First-principles data

FeCu3 in P4/mmm / PBEsol / net magnetic moment: 0.00 μB/atom
WMoSe3Te in P3m1, uniaxial [1-100] strain of -3% / HSE06@PBE / calculated smallest direct gap: 1.417 eV